DFT results

PBEsol gives a neutral vacancy on the tungsten sublattice (6-fold site) in monoclinic YAgW2O8 [C2/m, monoclinic] (cell size N_atoms = 24) a net μ_spin per cell of 2 Bohr magnetons and a maximum atom-resolved spin moment of 0.558 Bohr magnetons.
r2SCAN predicts that a niobium substitutional on germanium in orthorhombic Fr2GeP2 [Ibam, orthorhombic] (25% Nb-doped) has a net μ_spin per cell of 1 Bohr magnetons and a maximum atom-resolved spin moment of 0.541 Bohr magnetons.